Bi2GeTe4 (R-3m, #166) was studied in r2SCAN with spin-orbit coupling, where its band gap calculated with r2SCAN including spin-orbit coupling equals 0.03 eV.
Hg2Cd2ZnSe5 (I-4m2, #119) was studied in r2SCAN with spin-orbit coupling, where its band gap calculated with r2SCAN including spin-orbit coupling equals 0.23 eV.